Calculated properties

We ran SCAN on NbPtSi2 (space group Pmmm) (remark: doubtful: it includes the strain energy of another functional's geometry) and found that its enthalpy of formation is -0.52 eV/atom.